Computed values

PBEsol ΔSCF on r2SCAN+rVV10 geometries run on MgO(100) (clean surface) (remark: its calibration, in a metal, may not carry over) finished: bulk-like Mg 2p3/2 binding energy at about 2 Å depth (vacuum-level reference, calibrated using one measured line) = 53.01 eV